hybrid DFT (HSE06) run on GaAs (gallium arsenide), W interstitial (W_i), net spin 2 μB at charge +2 and 1 μB at charge +1 finished: total mass-weighted distortion ΔQ (+2/+1) = 3.01 amu^½ Å, max. atomic displacement, +2/+1 = 0.13 angstrom
r2SCAN+rVV10 run on a-Al3O3N, reaction Al-O + NH3 → Al-NH2 + H-O of one molecule with one Al-O bond, at one 1.86 Å bond picked as typical, with the attacked Al bonded to 5 O and 1 N, and the leaving O to 3 Al at angles of 129° and 140° to the bond (remark: a learned potential made the glass; other bonds change too; rough, as the saddle's unstable mode wasn't resolved; includes a lasting rearrangement of the glass) finished: ZPE correction to the barrier measured from the separated reactants (free gas and empty glass) = 0.13 eV